vdW-DF2 predicts that Cd8S7Se (P3m1) has a hole effective mass m_h* harmonically averaged over directions of 0.325 mₑ. HSE06@PBE gives a freestanding sheet of GeSe an EA of 3.1 eV. LAK predicts that Al5P3As2 (I-4m2) has a hole effective mass m_h* harmonically averaged over directions of 0.375 mₑ. optB88-vdW gives PtRuMn2As2 (Pmn21, No. 31) a theoretical energy band gap of 0.0 eV.